With DFT-HSE06, we obtain for MgAg3 (space group I4/mmm) an average DOS within approximately ±0.2 eV of the Fermi level of 0.261 states/eV per atom and an average Fermi velocity of 14.48 10⁵ m/s.

With DFT-r2SCAN, we obtain for Ba2CN2Br2 (space group C2/m) (-1.5% biaxial strain in the (001) plane) a low-frequency dielectric constant of 7.6.

With DFT-r2SCAN, we obtain for Sr3Al (space group P4/mmm) an average DOS within approximately ±0.2 eV of the Fermi level of 0.884 states/eV per atom, an average Fermi velocity of 3.918 10⁵ m/s, a directionally averaged bare plasma frequency of 3.432 eV, a Drude ħω_p (ab-plane component) of 3.214 eV, an intraband plasma frequency ω_p (E ∥ c) of 3.829 eV and a direction-averaged ρλ of 20.58 10⁻¹⁶ Ω m².

With PET-OMat-S (machine-learned potential), we obtain for BaCuGe2 (space group R-3m) an enthalpy of formation of -0.33 eV atom⁻¹.

Calculations on CaCo2O6 (space group P-31m) with TM yield a total magnetic moment per atom of 0.44 μ_B/atom.

Calculations on Ga3AlP2As2 (space group P3m1) (+2.4% uniaxial strain along [1-100]) with DFT-HSE06 yield a calculated direct band gap of 1.602 eV.

Calculations on SrLuCuS3 (space group Cmcm) with DFT-r2SCAN yield a Voigt–Reuss–Hill shear modulus of 23.52 GPa, a modulus of elasticity (Hill average) of 62.75 GPa, a Poisson's ratio (Voigt–Reuss–Hill average) of 0.334, a longitudinal sound speed in the polycrystalline material of 4.127 km s⁻¹ and a S-wave velocity of the polycrystalline material of 2.060 km s⁻¹.

Calculations on ZrNiSi (space group P6_3mc) with DFT-HSE06 yield a calculated energy band gap of 0.00 eV.